Computed values

With GGA-PBE, we obtain for a (100)-oriented ordered SrHf₀.₅Ti₀.₅O₃ surface (No. 87) (11.2 Å film) an electron affinity of 3.27 eV.